Computed values

Within optB88-vdW, BiYO2I2 (P4mm, no. 99) is found to have an energy of formation of -2.25 eV per atom.